DFT results

SnPb3O6 (space group R-3, no. 148), at 6 gigapascals | PBEsol0 | min. optical phonon freq. at Γ (imag. as negative): 52.20 cm^-1